DFT results

gas-phase dissociative ionization e⁻ + Ir(MeCp) → Ir + MeCp⁺ + 2 e⁻ by CCSD(T)//ωB97X-D3(BJ) (remark: not checked against measurements; includes a large, rough spin-orbit shift; a ground state's spin is unsure) → thermochemical threshold E$_{th}$(0 K) 11.09 eV
reaction AsH$_2$(SiH$_3$)(g) + e⁻ → AsH(SiH$_3$)⁺(g, rearranged) + H⁻(g) + e⁻ by PBE0-D3(BJ)//ωB97X-D3(BJ) (remark: not checked against measurements) → thermochemical threshold E$_{th}$(0 K) 10.49 eV
gas-phase dissociative ionization e⁻ + SeMe(iPr) → SeMe⁺ + iPr + 2 e⁻ by B2GP-PLYP-D3(BJ)//ωB97X-D3(BJ) (remark: not checked against measurements) → thermochemical threshold E$_{th}$(0 K) 11.28 eV
the gas-phase dissociative electron attachment e⁻ + BF2(NH3) → BF(NH3) + F⁻ by ωB97M-V//ωB97X-D3(BJ) (remark: not checked against measurements; a ligand is only loosely held, with no true bond) → thermochemical threshold E$_{th}$(0 K) 2.08 eV